When FeSeS (Pmn21) (at 600 K) is calculated with DFT (r2SCAN), the κL along a in a single 100 nm grain is 12 W/m·K, the lattice thermal conductivity along the b axis within a single 100 nm grain is 7.6 W/m·K and the grain-interior phonon thermal conductivity parallel to c at 100 nm grain size is 8.2 W/m·K. We ran r2SCAN+U on TaVO4 (P21/c) (at 300 K) and found that its κL along a in a single 100 nm grain is 6.6 W/m·K, its lattice thermal conductivity along the b axis within a single 100 nm grain is 8.1 W/m·K and its grain-interior phonon thermal conductivity parallel to c at 100 nm grain size is 11 W/m·K. When LaCuO2 (P6_3/mmc, no. 194) (T/K = 300) is calculated with DFT (r2SCAN), the κL along a in a single 100 nm grain is 5.8 W/m·K, the lattice thermal conductivity along the b axis within a single 100 nm grain is 5.8 W/m·K and the grain-interior phonon thermal conductivity parallel to c at 100 nm grain size is 6.8 W/m·K. We ran DFT (r2SCAN) on CuGeON (Pmc2_1, no. 26) (T/K = 600) and found that its κL along a in a single 100 nm grain is 8.0 W/m·K, its lattice thermal conductivity along the b axis within a single 100 nm grain is 5.5 W/m·K and its grain-interior phonon thermal conductivity parallel to c at 100 nm grain size is 7.6 W/m·K. We ran DFT (r2SCAN) on SrMg2N2 (P-3m1, no. 164) (T/K = 600) and found that its κL along a in a single 100 nm grain is 4.3 W/m·K, its lattice thermal conductivity along the b axis within a single 100 nm grain is 4.3 W/m·K and its grain-interior phonon thermal conductivity parallel to c at 100 nm grain size is 2.5 W/m·K. When CrOF3 (P4_1, no. 76) (T/K = 300) is calculated with r2SCAN+U, the κL along a in a single 100 nm grain is 1.3 W/m·K, the lattice thermal conductivity along the b axis within a single 100 nm grain is 1.3 W/m·K and the grain-interior phonon thermal conductivity parallel to c at 100 nm grain size is 1.4 W/m·K. We ran DFT (r2SCAN) on Ca2Zn2As3 (C2/m, no. 12) (T/K = 300) and found that its κL along a in a single 100 nm grain is 1.3 W/m·K, its lattice thermal conductivity along the b axis within a single 100 nm grain is 2.4 W/m·K and its grain-interior phonon thermal conductivity parallel to c at 100 nm grain size is 1.5 W/m·K. We ran DFT (r2SCAN) on Cu2Ge2AsP3 (C2, no. 5) (T/K = 600) (remark: metallic, and in good metals electrons carry most of the heat; the lattice part leaves out scattering by electrons, so may be too high) and found that its κL along a in a single 100 nm grain is 4.4 W/m·K, its lattice thermal conductivity along the b axis within a single 100 nm grain is 3.3 W/m·K and its grain-interior phonon thermal conductivity parallel to c at 100 nm grain size is 4.1 W/m·K. We ran r2SCAN+rVV10 on orthorhombic SiP (Cmc2_1, no. 36) (T/K = 600) and found that its κL along a in a single 100 nm grain is 21 W/m·K, its lattice thermal conductivity along the b axis within a single 100 nm grain is 5.4 W/m·K and its grain-interior phonon thermal conductivity parallel to c at 100 nm grain size is 0.66 W/m·K. We ran DFT (r2SCAN) on Mg3InGaO6 (R3m) (at 300 K) and found that its κL along a in a single 100 nm grain is 17 W/m·K, its lattice thermal conductivity along the b axis within a single 100 nm grain is 17 W/m·K and its grain-interior phonon thermal conductivity parallel to c at 100 nm grain size is 3.6 W/m·K. We ran r2SCAN+rVV10 on AlPSe4 (I222) (at 300 K) and found that its κL along a in a single 100 nm grain is 6.6 W/m·K, its lattice thermal conductivity along the b axis within a single 100 nm grain is 0.46 W/m·K and its grain-interior phonon thermal conductivity parallel to c at 100 nm grain size is 0.64 W/m·K. We ran r2SCAN+U on CaMg6NiO8 (P4/mmm, no. 123) (T/K = 300) and found that its κL along a in a single 100 nm grain is 9.1 W/m·K, its lattice thermal conductivity along the b axis within a single 100 nm grain is 9.1 W/m·K and its grain-interior phonon thermal conductivity parallel to c at 100 nm grain size is 6.8 W/m·K. We ran r2SCAN+rVV10 on Cs2SeBr4Cl2 (I4/mmm, no. 139) (T/K = 300) and found that its κL along a in a single 100 nm grain is 0.53 W/m·K, its lattice thermal conductivity along the b axis within a single 100 nm grain is 0.53 W/m·K and its grain-interior phonon thermal conductivity parallel to c at 100 nm grain size is 0.73 W/m·K. When CoGa2TiO6 (R3, no. 146) (T/K = 300) is calculated with r2SCAN+U, the κL along a in a single 100 nm grain is 4.7 W/m·K, the lattice thermal conductivity along the b axis within a single 100 nm grain is 4.7 W/m·K and the grain-interior phonon thermal conductivity parallel to c at 100 nm grain size is 4.8 W/m·K. When Na2ZnSiO4 (Pc, no. 7) (T/K = 300) is calculated with DFT (r2SCAN), the κL along a in a single 100 nm grain is 3.4 W/m·K, the lattice thermal conductivity along the b axis within a single 100 nm grain is 2.6 W/m·K and the grain-interior phonon thermal conductivity parallel to c at 100 nm grain size is 3.8 W/m·K. When MgFeP2O7 (P-1, no. 2) (T/K = 300) is calculated with r2SCAN+U, the κL along a in a single 100 nm grain is 4.6 W/m·K, the lattice thermal conductivity along the b axis within a single 100 nm grain is 3.1 W/m·K and the grain-interior phonon thermal conductivity parallel to c at 100 nm grain size is 3.6 W/m·K. We ran r2SCAN+rVV10 on KHo2CuSe4 (Cmcm) (at 600 K) and found that its κL along a in a single 100 nm grain is 1.4 W/m·K, its lattice thermal conductivity along the b axis within a single 100 nm grain is 0.64 W/m·K and its grain-interior phonon thermal conductivity parallel to c at 100 nm grain size is 0.73 W/m·K. When MnPtTeO6 (P-31c, no. 163) (T/K = 600) is calculated with r2SCAN+U, the κL along a in a single 100 nm grain is 5.5 W/m·K, the lattice thermal conductivity along the b axis within a single 100 nm grain is 5.5 W/m·K and the grain-interior phonon thermal conductivity parallel to c at 100 nm grain size is 2.1 W/m·K. When Sr2BiGaS5 (Cmc2_1, no. 36) (T/K = 600) is calculated with r2SCAN+rVV10, the κL along a in a single 100 nm grain is 1.3 W/m·K, the lattice thermal conductivity along the b axis within a single 100 nm grain is 0.53 W/m·K and the grain-interior phonon thermal conductivity parallel to c at 100 nm grain size is 0.56 W/m·K. When 3R-CuRhO2 (T/K = 600) is calculated with DFT (r2SCAN), the κL along a in a single 100 nm grain is 19 W/m·K, the lattice thermal conductivity along the b axis within a single 100 nm grain is 19 W/m·K and the grain-interior phonon thermal conductivity parallel to c at 100 nm grain size is 18 W/m·K. When Sr3Cu2O5 (Immm, no. 71) (T/K = 600) is calculated with DFT (r2SCAN), the κL along a in a single 100 nm grain is 2.5 W/m·K, the lattice thermal conductivity along the b axis within a single 100 nm grain is 3.5 W/m·K and the grain-interior phonon thermal conductivity parallel to c at 100 nm grain size is 2.5 W/m·K. We ran r2SCAN+rVV10 on Cu2HgGeTe3S (Cm, no. 8) (T/K = 300) and found that its κL along a in a single 100 nm grain is 1.2 W/m·K, its lattice thermal conductivity along the b axis within a single 100 nm grain is 1.1 W/m·K and its grain-interior phonon thermal conductivity parallel to c at 100 nm grain size is 0.96 W/m·K. We ran r2SCAN+U on FeScIn2O6 (R3, no. 146) (T/K = 300) and found that its κL along a in a single 100 nm grain is 6.1 W/m·K, its lattice thermal conductivity along the b axis within a single 100 nm grain is 6.1 W/m·K and its grain-interior phonon thermal conductivity parallel to c at 100 nm grain size is 5.8 W/m·K. We ran DFT (r2SCAN) on CaMg2SbN (P4/mmm) (at 600 K) and found that its κL along a in a single 100 nm grain is 2.5 W/m·K, its lattice thermal conductivity along the b axis within a single 100 nm grain is 2.5 W/m·K and its grain-interior phonon thermal conductivity parallel to c at 100 nm grain size is 1.7 W/m·K.